Simulation summary

When Al-terminated θ-CuAl2(001)/Ta-terminated TaN(0001) (WC type) coincidence interface with Co on the Cu site (Cu replaced by a solute atom 3.1 Å from the interface, coverage one solute per 1.08 nm², 3 and 15 surface cells matched, relative rotation 15°, TaN strained 0.1% and -3.7%) is calculated with r2SCAN (remark: not checked against measurements; an idealized interface, with no sites tried inside the TaN), the segregation energy relative to a substitutional site in bulk CuAl2 (negative = favorable segregation) is 0.05 eV.

When substitutional Mo on the Cu sublattice at the (211) twin boundary in θ-CuAl2 (solute swapped for a Cu atom 0.9 Å from the plane of the boundary, one per 0.74 nm² of boundary area) is calculated with r2SCAN (remark: not checked against measurements), the segregation energy relative to a substitutional site in bulk CuAl2 (negative = favorable segregation) is -0.54 eV.